Calculated properties

- K2TaNbO6 (P4/mmm): SevenNet-l3i5 (machine-learned potential) ΔE_f -2.6 eV/atom
- AlGa7P8 (P-6m2): PBE+D3(BJ) ΔE_f 0.1 eV/atom
- TiSiCSn (Pmn21): DFT (PBEsol) ΔE_f 0.1 eV/atom
- BiNiO3 (R3c): DFT (PBE) ΔE_f -1.0 eV/atom
- AlNbO4 (P-4m2): DFT (PBEsol) ΔE_f -2.7 eV/atom
- TaNbW4 (F-43m): SevenNet-0 (machine-learned potential) ΔE_f -0.1 eV/atom
- TaNbTiN3 (P-62m): PET-OMat-S (machine-learned potential) ΔE_f -1.3 eV/atom
- wurtzite ZnS (P63mc): DFT (PBE) (remark: doubtful: it includes the strain energy of another functional's geometry) ΔE_f -0.9 eV/atom; vs experiment: ZnS (zinc blende, F-43m): formation enthalpy = -49.2 kcal/mol (298 K)
- PdSb (P63/mmc), wurtzite input cell: PET-OMat-S (machine-learned potential) ΔE_f -0.2 eV/atom
- Si5C4Sn (R3m): DFT-LDA (remark: doubtful: it includes the strain energy of another functional's geometry) ΔE_f 0.1 eV/atom
- InBNP (P-6m2): PBE+D3(BJ) ΔE_f 0.4 eV/atom
- K4Bi3 (Cmcm): PET-OMat-S (machine-learned potential) ΔE_f -0.3 eV/atom
- NiZnTi2O6 (R3): PW91 (remark: doubtful: it includes the strain energy of another functional's geometry) ΔE_f -2.3 eV/atom
- BiNbC2 (P3m1): DFT-LDA (remark: doubtful: it includes the strain energy of another functional's geometry) ΔE_f 0.8 eV/atom
- Ba4Fe3F14 (P-62m): PBE+U ΔE_f -3.5 eV/atom
- La3Sc3Zn2C2 (P-4m2): DFT (PBEsol) ΔE_f -0.2 eV/atom
- Sr2PbSnO6 (Fm-3m): DFT-LDA (remark: doubtful: it includes the strain energy of another functional's geometry) ΔE_f -2.2 eV/atom
- CsAgF2 (P4/mmm): r2SCAN+D3(BJ) ΔE_f -1.8 eV/atom
- Hf2Ni2GeSi3 (Pm): TPSS (remark: doubtful: it includes the strain energy of another functional's geometry) ΔE_f -0.4 eV/atom
- ZrSi5C5Sn (P3m1): MACE-MPA-0 (machine-learned potential) ΔE_f 0.1 eV/atom
- Sn3Ge3Si2 (P3m1): SevenNet-0 (machine-learned potential) ΔE_f 0.1 eV/atom
- ScInN2 (R-3m): PET-OMAD-S+D3(BJ) (machine-learned potential) ΔE_f -1.1 eV/atom
- Au2In (P63/mmc): DFT (PBEsol) ΔE_f -0.1 eV/atom
- InAlGa2O6 (Cm): SevenNet-l3i5 (machine-learned potential) ΔE_f -2.0 eV/atom